Calculated properties

When diffusion of sulfur atoms along the Σ9 coincidence-site-lattice symmetric tilt boundary (114)[1-10] in fcc iridium is calculated with r2SCAN (remark: this method missed its lab check), the energy barrier for migration along [1-10] of the pair formed by S on an Ir site and an Ir vacancy is 1.49 eV, the energy barrier for migration along [22-1] of the pair formed by S on an Ir site and an Ir vacancy is 2.78 eV, the diffusion barrier of the S interstitial or interstitialcy along [1-10] is 0.93 eV and the diffusion barrier of the S interstitial or interstitialcy along [22-1] is 3.45 eV.